Simulation summary

crystal  space group  case  method  remark  result
Sc4GeO8  C2/m  -  DFT-LDA  doubtful  electron band mass 2.09 mₑ
MnPO3  C2/m  -  rev-vdW-DF2  -  mass density 3.769 g cm⁻³; mean nearest-neighbor separation 1.688 Å; a-axis length 5.112 Å; b 8.853 Å; lattice parameter c 5.476 Å; conventional-cell β 107.8 degrees
Sn3Se4S2  -  sheet  HSE06@PBE  -  E_vac − E_VBM 6.6 eV
elpasolite (K2NaAlF6)  -  +2% (110) biaxial strain  DFT (PBEsol)  -  static relative permittivity 8